Computed values

DFT-PBEsol run on HfZrSe4 (I-4m2), +0.75% biaxial strain in the (001) plane finished: E_strain = 1.792 meV atom⁻¹, avg. in-plane stress (+ = tension) = 1.540 GPa
SevenNet-l3i5 (machine-learned potential) run on CoNi3B2 (Fmm2), +1.5% biaxial strain in the (001) plane, other dimensions held finished: E_strain = 6.718 meV atom⁻¹, avg. in-plane stress (+ = tension) = 7.905 GPa
PET-OMAD-S (machine-learned potential) run on Cd2SSe (R3m), +2% biaxial strain in the (0001) plane finished: E_strain = 5.752 meV atom⁻¹, avg. in-plane stress (+ = tension) = 1.740 GPa
PW91 run on Pt2GeSi (Pmn21), +1% biaxial strain in the (010) plane (remark: doubtful: it includes the strain energy of another functional's geometry) finished: E_strain = -3.497 meV atom⁻¹
PBE+D3(BJ) run on Al3PAs2 (I-4m2), +2.25% uniaxial deformation along [100], cell otherwise fixed finished: E_strain = 4.864 meV atom⁻¹, tension-positive uniaxial stress = 3.096 GPa
PET-OMAD-S (machine-learned potential) run on HfTi3Si3Ge (Pm), +0.8% biaxial strain in the (010) plane finished: E_strain = 1.464 meV atom⁻¹, avg. in-plane stress (+ = tension) = 1.901 GPa
DFT (LDA) run on beta-gallium mononitride, -0.75% isotropic strain within the (001) plane (remark: doubtful: it includes the strain energy of another functional's geometry) finished: E_strain = -4.680 meV atom⁻¹
GFN1-xTB (tight binding) run on Ga3AlP4 (gallium aluminum phosphide) (Amm2), +2% isotropic strain within the (001) plane finished: E_strain = 5.492 meV atom⁻¹, avg. in-plane stress (+ = tension) = 1.948 GPa
DFT-PBE run on α-Si3N4 (P31c), +0.8% biaxial strain in the (10-10) plane finished: E_strain = 1.843 meV atom⁻¹, avg. in-plane stress (+ = tension) = 3.553 GPa
GFN1-xTB (tight binding) run on Ru9Rh intermetallic (P-6m2), -1.2% isotropic strain within the (0001) plane finished: E_strain = 6.204 meV atom⁻¹, avg. in-plane stress (+ = tension) = -6.055 GPa
MACE-MPA-0 (machine-learned potential) run on CrFe4 intermetallic (C2/m), +2.4% uniaxial strain parallel to [001] finished: E_strain = 5.935 meV atom⁻¹, tension-positive uniaxial stress = 6.615 GPa
DFT-PBEsol run on MnCo7 (P4/mmm), -2.4% biaxial strain in the (001) plane (remark: doubtful) finished: E_strain = 13.11 meV atom⁻¹